Simulation summary

compound & symmetry & case & theory & remark & result \\
\hline
HfZrO4 & Pc & Au on Hf's site, polar orthorhombic phase, Hf and Zr in alternate (001) planes, charge -3 & r2SCAN meta-GGA & such values missed their lab check, which had only other elements & initial-state chemical shift of the zirconium 3d binding energy for one atom 3.3 Å from the centre of the defect, referenced to the perfect lattice -0.46 eV; initial-state chemical shift of the zirconium 3d binding energy for one atom 3.4 Å from the centre of the defect, referenced to the perfect lattice -0.57 eV; initial-state chemical shift of the hafnium 4f binding energy for one atom 3.4 Å from the centre of the defect, referenced to the perfect lattice -0.07 eV; initial-state chemical shift of the hafnium 4f binding energy for one atom 3.5 Å from the centre of the defect, referenced to the perfect lattice -0.56 eV; initial-state chemical shift of the zirconium 3d binding energy for one atom 3.6 Å from the centre of the defect, referenced to the perfect lattice -0.50 eV; initial-state chemical shift of the zirconium 3d binding energy for one atom 3.7 Å from the centre of the defect, referenced to the perfect lattice -0.71 eV \\
monoclinic zirconium(IV) oxide & - & H–vacancy defect pair (H$_{i}$–V$_{O}$), defect charge +1, O site with CN = 3, host d(O–Zr) = 2.05–2.16 Å & r2SCAN meta-GGA & such values missed their lab check, which had only other elements; the H fills the vacancy & initial-state chemical shift of the zirconium 3d binding energy for one atom 2.1 Å from the centre of the defect, referenced to the perfect lattice 0.26 eV; initial-state Zr 3d core-level binding-energy shift relative to the perfect crystal (single atom 2.2 Å from the defect center, lower value of the 2 inequivalent sites at that distance) 0.21 eV; Zr 3d BE(defective) − BE(pristine), initial state only, single atom, higher-valued of 2 kinds of site at 2.2 Å from the defect centre 0.39 eV; initial-state chemical shift of the zirconium 3d binding energy for one atom 3.6 Å from the centre of the defect, referenced to the perfect lattice 0.16 eV \\